Simulation summary

Ir<sub>6</sub>Ba<sub>3</sub>KO<sub>19</sub> [R3, rhombohedral] by r2SCAN → formation energy -1.43 eV/atom